According to harmonic transition-state theory on r2SCAN+rVV10//rev-vdW-DF2, the reaction Ru(acac)2(CO)2* → Ru(acac)2(CO)* + CO* on Al-terminated RuAl(100) precovered with 22.3 Ru per nm² (1.61 nm² cell, acac: acetylacetonate) (remark: the same calculation in rev-vdW-DF2 missed its lab check on clean surfaces' barriers; may include the slab's own magnetism; the program warned about an electronic state; the search may have missed a lower arrangement of the layer; may be too fast, as any rise to the separated fragments isn't counted) has a log10 of the rate constant of the forward reaction in s⁻¹ at 200 °C of 1.7, a log10 of the rate constant of the forward reaction in s⁻¹ at 300 °C of 3.8, a log10 of the rate constant of the forward reaction in s⁻¹ at 400 °C of 5.3 and a reactive sticking coefficient at 300 °C (log10) of 0.0.
According to PBEsol on HSE06 geometries, Cd replacing Sn (Cd_Sn) in tetragonal rutile O₂Sn (charge -1, spin 1/2, about C2h symmetry, nucleus: Sn with 6 O at 2.01 to 2.08 Å, 3.63 Å from the atom with the most spin, mean of 4 alike) has a spin-up minus spin-down electron count in the atom's Voronoi cell of 0.000 electrons.